{"formula": "hexagonal rubidium silver arsenide (Rb5AgAs2)", "sg": "#194", "xc": "r2SCAN+rVV10", "4p-projected electron count per As site in the occupied bands": 4.6, "As 4p-band center vs. VBM (occupied states) [eV]": -0.81}
{"formula": "trigonal BaOsTeO6", "sg": "#149", "xc": "r2SCAN", "V_zz at the Ba nucleus [×10²¹ V/m²]": -10.5, "EFG asymmetry (Ba)": 0.00, "size of the Ba NMR quadrupolar coupling C_Q [MHz]": 60.1, "highest NQR transition frequency for Ba [MHz]": 30.0, "V_zz at the Te nucleus [×10²¹ V/m²]": 7.00, "EFG asymmetry (Te)": 0.00}
{"formula": "rhombohedral silver(I) phosphate (Ag3PO4)", "sg": "#161", "xc": "r2SCAN", "E(VB) − E(VB−1) [eV]": 0.21}
{"formula": "monoclinic strontium gallium germanide (Sr3Ga4Ge4)", "sg": "#12", "xc": "r2SCAN", "average volume per atom [Å³ per atom]": 23.6}